Simulation summary

When InP (space group F-43m) doped with 3.1×10²⁰ cm⁻³ Bi occupying 1.56% of the P sublattice (neutral dopants in a periodic supercell, lattice constants fixed at the undoped r2SCAN+rVV10 values, without SOC) is calculated with TASK on r²SCAN geometries (remark: not checked against measurements), the doping-induced shift of the lowest sublevel of the split valence band edge is -0.309 eV, the spectral weight carried by the lowest component of the split valence band maximum is 14 %, the doping-induced shift of the second-lowest sublevel of the split valence band edge is 0.090 eV and the spectral weight w of the second-lowest-lying state split from the VB edge is 84 %.
We ran LAK on r²SCAN geometries on InAs (F-43m) with Si on 3.7% of the As sites (6.6×10²⁰ cm⁻³) (periodic array of neutral dopants, at the undoped r2SCAN+rVV10 lattice, no spin-orbit coupling) (remark: not checked against measurements) and found that its doping-induced shift of the lowest sublevel of the split valence band edge is -0.467 eV, its spectral weight carried by the lowest component of the split valence band maximum is 7 %, its doping-induced shift of the second-lowest sublevel of the split valence band edge is 0.122 eV and its spectral weight w of the second-lowest-lying state split from the VB edge is 92 %.